Calculated properties

Crystal	Symmetry	Theory	Mean distance from the Ge site to its 6 nearest neighbours [Å]
GeSSe	P2/m, no. 10	r2SCAN+D3(BJ)	2.478
ordered GeS0.25Se0.5Te0.25	Cm, no. 8	DFT (PBEsol)	2.830